With SevenNet-l3i5+D3(BJ) (machine-learned potential), we obtain for PbSrHf2O6 (Pmm2) a volume of 14.2 Å³ per atom.

With DFT-PBE, we obtain for GaInAsSb (C2/m) (pressure: 4 GPa) a volume of 22.8 Å³ per atom.

With DFT-PBEsol, we obtain for MgZr₂N₃Cl (P4/mmm) a volume of 13.5 Å³ per atom.

Calculations on Sn₂ScTaO₆ (P4/mmm) with DFT-PBE yield a volume of 13.6 Å³ per atom.

Calculations on PbZnTe₂ (P6̄m2) with PBE+D3(BJ) yield a volume of 36.3 Å³ per atom.

With DFT-PBE, we obtain for CdInAlO₄ (R3m) (uniaxially strained by +1% along [0001]) a volume of 12.7 Å³ per atom.

Calculations on Ta₃Ti₂WN₆ (P3) (+1.2% (0001) biaxial strain) with DFT (LDA) yield a volume of 10.8 Å³ per atom.

With DFT-PBEsol, we obtain for MoRu (P6̄m2) (pressure: 5 GPa) a volume of 14.1 Å³ per atom.

Calculations on Mg₂ZrSnO₆ (Fm3̄m) with rSCAN yield a volume of 13.1 Å³ per atom.

Calculations on V₃S₄Se₂ (P3̄m1) with rVV10 yield a volume of 18.8 Å³ per atom.

Calculations on Ga₃Al₃N₅P (P3m1) with PET-MAD-S 1.6 (machine-learned potential) yield a volume of 12.2 Å³ per atom.

With PBE+U, we obtain for V₇BiO₁₂ (Cm) a volume of 11.2 Å³ per atom.

Calculations on Nb2Cd3As4 (P-43m) with DFT-PBEsol yield a volume of 23.7 Å³ per atom.

Calculations on HfZrTaNb₂N₅ (Imm2) with DFT-PBE yield a volume of 11.2 Å³ per atom.

With GFN1-xTB (tight binding), we obtain for In₇P₂As₅ (R3m) a volume of 27.6 Å³ per atom.

Calculations on SrCr₂SiO₆ (Cc) with PBE+U yield a volume of 12.6 Å³ per atom.

Calculations on zincblende aluminium phosphide (F4̄3m) with GFN1-xTB (tight binding) yield a volume of 21.5 Å³ per atom.

With DFT-PBE, we obtain for TiOSe (F4̄3m) a volume of 15.8 Å³ per atom.

With revTPSS, we obtain for tungsten triselenide (WSe₃) (P4/ncc) a volume of 30.1 Å³ per atom.

Calculations on WMoO₆ (P4mm) with PET-MAD-S 1.6 (machine-learned potential) yield a volume of 14.1 Å³ per atom.

Calculations on In3As2Sb (Imm2) (-3% uniaxial strain along [100]) with DFT-PBE yield a volume of 31.3 Å³ per atom.

With DFT-PBE, we obtain for PbTiO₂S (P4/mmm) a volume of 15.7 Å³ per atom.

Calculations on antiperovskite Sc3AlC (Pm-3m) with PET-MAD-S 1.6 (machine-learned potential) yield a volume of 18.2 Å³ per atom.

Calculations on CaMgTi2P4 (P4/mmm) with MACE-MPA-0 (machine-learned potential) yield a volume of 18.0 Å³ per atom.